| crystal | symmetry | system | theory | remark | E_form [eV] |
|---|---|---|---|---|---|
| TiZr2GeO8 | C2/m | neutral vacancy on the Zr sublattice, supercell size: 36 atoms, reference: pure elements | DFT (PBEsol) | - | 15.58 |
| Al4Ga3P4As3 | R3m | neutral vacancy on the Ga sublattice (site 3 of 3), supercell size: 42 atoms, reference: pure elements | HSE06 hybrid DFT | doubtful: it includes the strain energy of another functional's geometry | 4.49 |
| Fe3Ti2Ge2 | R3m | neutral vacancy on the Ge sublattice (11-fold site), supercell size: 28 atoms, reference: pure elements | SevenNet-0 (machine-learned potential) | - | 3.84 |
| Pd4Sr2GeAs3 | P-4m2 | neutral vacancy on the Pd sublattice (site 1 of 3), supercell size: 30 atoms, reference: pure elements | HSE06 hybrid DFT | doubtful: it includes the strain energy of another functional's geometry | 1.50 |
| SnIn6Au2 | P-3m1 | neutral vacancy on the Sn sublattice, supercell size: 36 atoms, reference: pure elements | DFT (PBEsol) | doubtful | 0.62 |
| PtHf3S4Te4 | P2/m | neutral vacancy on the Te sublattice (site 2 of 2), supercell size: 24 atoms, reference: pure elements | PET-OMat-S (machine-learned potential) | doubtful: it includes the strain energy of another functional's geometry | 1.98 |
| In2YCsBr6 | R3 | neutral antisite Y on the In sublattice (site 2 of 2), supercell size: 30 atoms, reference: pure elements | r2SCAN meta-GGA | - | -0.24 |
| Ga4Ru4Ba3 | I-42m | neutral native Ga interstitial, supercell size: 33 atoms, reference: pure elements | MACE-MPA-0 (machine-learned potential) | - | 0.62 |
| Ta2Mo13 | P-1 | neutral Mo vacancy (site 4 of 7), 30-atom cell, Mo-rich | DFT (PBEsol) | - | 3.51 |
| Al3InMg2O8 | C2/m | neutral vacancy on the Al sublattice (6-fold site), supercell size: 28 atoms, reference: pure elements | r2SCAN meta-GGA | - | 12.50 |
| Pd12CuSb3 | P4/mmm | neutral Cu-on-Sb antisite (site 1 of 2), 32-atom cell, from the pure elements | PET-OMAD-S (machine-learned potential) | - | 1.23 |
| Ga2PAs | P21/m | neutral As vacancy, 32-atom cell, from the pure elements | PBEsol+D3 | doubtful: it includes the strain energy of another functional's geometry | 2.44 |